Computed values

InGaZnO4 in a low-density amorphous state at 5.53 g/cm³, O atom (bonded to 2 In and 1 Zn; 2.95 Å from the defect) at an O vacancy (charge 0; the missing O was bonded to 1 In, 1 Ga and 2 Zn; nearest metals Ga at 1.6 Å, Zn at 1.8 Å, In at 2.2 Å, Zn at 2.6 Å and Ga at 3.5 Å) | HSE06 on r2SCAN geometries (remark: such values missed their lab check; a learned potential made the glass) | ¹⁷O NMR quadrupolar coupling parameter C_Q 5.36 MHz